Computed values

formula	space group	case	method	result
Zr4PdCuGe4P2S2	I4/mmm, No. 139	-	r2SCAN	ρ 6.53 g/cm³; E_hull (compound itself excluded from the hull) 202 meV atom⁻¹; atomisation energy per atom 5.07 eV per atom; density of states at the Fermi level 0.47 per eV per atom
Y3Os3Ga8	Pm-3m, No. 221	-	r2SCAN	ΔH_f -0.5 eV per atom
Li6Ba2Mg2Ti6O19	R-3, No. 148	-	r²SCAN+U	mean atomic volume 11 Å3/atom
CeMgV2O8	C2/m	(10-1) surface	r2SCAN	E_vac − E_VBM 7.8 eV
AlB4C6N2	Amm2, No. 38	-	r2SCAN	ρ 2.01 g/cm³; E_hull (compound itself excluded from the hull) 193 meV atom⁻¹; atomisation energy per atom 6.74 eV per atom
Fe7Al	I4/mmm, No. 139	(116) surface	r2SCAN	surface energy 2.5 J m⁻²
Gd3InS6	Pnnm, No. 58	-	r2SCAN	mean atomic volume 22 Å3/atom
In4AsP3	I-42m	-	r²SCANh	computed min. direct gap 1.27 eV; computed E_g (with SOC) 1.22 eV; ρ 4.97 g/cm³; E_hull (compound itself excluded from the hull) 4 meV atom⁻¹